Calculated properties

r2SCAN+rVV10 run on HgCd₂Te₃ (space group Cmc2₁, #36) finished: net magnetization = 0.0 μ_B/atom
r2SCAN+U run on Na₄Cu₆O₅ (space group P31c, #159) finished: ΔEf = -1.0 eV atom⁻¹
r2SCAN+rVV10 run on ZnGaAl₂ (space group P4/mmm, #123), (101)-oriented surface finished: γ_surf = 1.0 J/m^2
r²SCAN run on TiTa₃Re₄ (space group Im-3m, #229) finished: volume per atom = 16 Å³ per atom
Boltzmann equation in the hybrid HSE06 run on K₄Tl₄Al₆Si₆O₂₄ClF (space group P23, #195), temperature: 300 finished: average lattice thermal conductivity at 300 K from the Boltzmann transport equation (HSE06) = 1.23 W/m·K, lowest directional lattice thermal conductivity at 300 K from the Boltzmann transport equation with HSE06 = 1.23 W/m·K, anisotropy factor κ_lat(max)/κ_lat(min) at T = 300 K from the BTE with the HSE06 hybrid functional = 1.00, mean relative phonon linewidth at 300 K (HSE06) = 3.8 %, fraction of the lattice thermal conductivity due to wave-like tunneling at 300 K with the HSE06 hybrid functional = 50 %
r2SCAN+rVV10 run on CuTe3 (space group Im-3m) finished: incompressibility = 62 GPa
Ziman's formula (on r2SCAN's electron-phonon coupling, with PBEsol's spin-orbit correction) run on hexagonal ReB2 (space group P63/mmc), spin-orbit: if heavy finished: temperature coefficient of the phonon-limited resistivity at 300 K (r2SCAN, with any spin-orbit correction) = 0.456 % per K
HSE06 run on Cs₂Cd₂InAlTe₆ (space group C2/c, #15) finished: E_compound − E_competing phases = 4 meV/atom
r²SCAN run on In9S10 (space group P-3m1) finished: volume per atom = 26 Å³ per atom
r²SCAN run on Sc₃Al₁₇N₁₇ (space group P3m1, #156) finished: theoretical density = 3.27 g/cc, E_compound − E_competing phases = 77 meV/atom, crystal binding energy relative to isolated atoms = 5.70 eV atom⁻¹, density of states at the Fermi level = 0.10 per eV per atom
phonons at Γ and the response to a field (r2SCAN+rVV10) run on Sr₂BiI (space group R-3m, #166), temperature: 900, bands: hse06, carriers: electrons, doping: 19 finished: AMSET input static dielectric constant ε0 = 11.7, polar phonon effective energy ħω_eff = 15 meV
r²SCAN run on HfTaSi (space group Ima2, #46) finished: calculated Eg = 0.0 eV
r²SCAN run on Sr₄Al₆WO₁₆ (space group I-4, #82) finished: ΔEf = -3.2 eV atom⁻¹
r2SCAN's bands fitted to HSE06's (with spin-orbit coupling) run on Te₄S (space group P3₂21, #154), temperature: 300, bands: hse06, carriers: holes, doping: 19 finished: input bandgap (HSE06+SOC) = 0.90 eV
r2SCAN+rVV10 run on P₄O₆Se (space group P2₁/c, #14) finished: net magnetization = 0.0 μ_B/atom
HSE06+D3 run on Bi₂Se₂S (space group Pnma, #62) finished: ΔEf = -0.4 eV atom⁻¹
Boltzmann equation in PET-MAD, on a structure that the potential relaxed and DFT didn't run on CaCo₂GeO₆ (space group C2/m, #12), temperature: 300 finished: relative coherence contribution to the lattice thermal conductivity at 300 K (BTE, machine-learned potential) = 1.50 %, proportion of heat-carrying phonon scattering due to 4-phonon interactions at 300 K (Peierls-Boltzmann equation, machine-learning force field) = 3.7 %, mean free path above which phonons carry half of the heat at 300 K (Boltzmann transport, machine-learned potential) = 32.3 nm, 300 K lattice thermal conductivity (LTC) along a from the Peierls–Boltzmann equation using a machine-learned potential = 21.31 W/m·K, bb component of the lattice thermal conductivity tensor at 300 K (BTE with MLIP force constants) = 19.93 W/m·K, c-axis κ_lat at 300 K from Boltzmann transport with a machine-learned force field = 7.68 W/m·K
r²SCAN run on ZnGa₂GeN₄ (space group I-4, #82), temperature: 300, grain: 20 finished: κL along c at 300 K (r2SCAN-BTE) = 85.11 W/m·K
G₀W₀@r2SCAN (with r2SCAN's spin-orbit coupling added) run on ZnMoO4 (space group P2/c) finished: calculated offset of the smallest direct gap above the band gap in G0W0 with SOC = 0.00 eV
r2SCAN+rVV10 run on ZnSnSbP (space group Cc, #9) finished: G-modulus = 34 GPa, Young's modulus E = 87 GPa
r²SCAN run on CaMg2(PO4)2 (space group P-3) finished: net magnetization = 0.0 μ_B/atom
r2SCAN+rVV10 run on W₄B₄Se₁₁S (space group P-3m1, #164) finished: net magnetization = 0.0 μ_B/atom
r2SCAN+rVV10 run on RuInGa2 (space group P42/mnm) finished: ΔEf = -0.3 eV atom⁻¹
Boltzmann equation in r2SCAN+rVV10 run on Ca₂TeSe (space group R-3m, #166), temperature: 300, grain: 20 finished: orientation-averaged phonon thermal conductivity at 300 K from r²SCAN Boltzmann transport calculations = 6.82 W/m·K, minimum principal component of κph(300 K) from the BTE at the r²SCAN level = 6.63 W/m·K, lattice thermal conductivity anisotropy ratio κ_max/κ_min at 300 K (BTE, r2SCAN) = 1.08, average relative linewidth ⟨Γ/ω⟩ at 300 K from the r2SCAN phonon Boltzmann equation = 1.15 %, relative coherence contribution to the lattice thermal conductivity at 300 K (BTE, r2SCAN) = 1.27 %, mean phonon thermal conductivity κph at 300 K and 20 nm grain size calculated using r2SCAN with van der Waals corrections = 2.6 W/m·K
r2SCAN+rVV10 run on In₂Sb₂Te₅ (space group R-3m, #166) finished: net magnetization = 0.0 μ_B/atom
r²SCAN run on ScBO₃ (space group C2/c, #15), (33-1)-oriented surface finished: γ_surf = 0.9 J/m^2
Boltzmann transport at a constant relaxation time (r2SCAN's bands fitted to HSE06's, with spin-orbit coupling) run on Pd5As2Se8 (space group C2/c), temperature: 600, bands: hse06, doping: 19 finished: thermoelectric power from the band structure alone for 10¹⁹ electrons/cm³ at 600 K = -437 μV K⁻¹, electron inertial (conductivity) effective mass at 600 K for n = 10¹⁹ cm⁻³ = 1.01 m_0, complexity factor at 600 K under 10¹⁹ cm⁻³ electron doping = 1.8, maximum n-type power factor at 600 K (τ = 10 fs) = 22.0 μW/(cm K²), n-type PF_max (best axis, 600 K, τ = 10 fs) = 38.7 μW/(cm K²), n-type PF_best/PF_worst at 600 K and the optimal doping for the best axis = 34.1
r2SCAN with independent particles and HSE06's gap, where absorption reaches 1 per μm run on LiMg₁₁HgAu₅Al₆O₂₄ (space group P-1, #2) finished: absorption onset (α = 1 μm⁻¹) = 2.50 eV
r²SCAN run on BaSr3In5Ga3Ge15 (space group R3), (11-23) surface (remark: may be polar) finished: γ_surf = 0.7 J/m^2
r2SCAN+rVV10 run on cubic CsK₂Sb, (111)-oriented surface finished: γ_surf = 0.3 J/m^2
r²SCAN run on MgGa₂SiAs₄ (space group I-42m, #121) finished: phonon thermal conductivity κph in the direction where it is highest, from the Boltzmann equation with r2SCAN at 300 K = 21.45 W/m·K
r²SCAN run on AgGa2SbS2 (space group Cmc21) finished: net magnetization = 0.0 μ_B/atom